Crystal  Space group  observed  Theory  Remark  Result
Th  Fm-3m  -  r²SCAN  metallic, and in good metals electrons carry most of the heat  electronic thermal conductivity by Wiedemann Franz at 300 K 58.00 W/(m K); Debye mean of the sound speeds 2.01 km/s; highest sound speed in any direction 3.36 km/s; lowest sound speed in any direction 1.41 km/s; acoustic impedance of a polycrystal 36.5 MRayl; least lattice thermal conductivity at 300 K by Cahill's model 0.36 W/(m K)
rhombohedral Mg3Al2Se6  R-3m, No. 166  -  r2SCAN+rVV10  -  density 4.01 g/cm³; energy above competing phases 14 meV/atom; cohesive energy 3.90 eV/atom
monoclinic AgGaTeS  Cc, No. 9  -  HSEsol  -  formation energy -0.48 eV/atom
orthorhombic AuSn2  Pbca, No. 61  density 10.07 g/cm³ (ε, orthorhombic)  r²SCAN  -  density 9.75 g/cm³; energy above competing phases 8 meV/atom; cohesive energy 3.40 eV/atom; states at Fermi level 0.32 per eV per atom